P-43m Cu3TaTe4(110) on P63/mmc MoSe2(0001) | r2SCAN+rVV10 with HSE06 band edges | barrier height for holes going from Cu3TaTe4 to MoSe2 0.790 eV | barrier height for electrons going from MoSe2 to Cu3TaTe4 1.02 eV
RuAl2(001)/trigonal La2O3(0001) heterojunction | r2SCAN+rVV10 with HSE06 band edges | barrier height for holes going from RuAl2 to La2O3 3.55 eV | barrier height for electrons going from La2O3 to RuAl2 -1.14 eV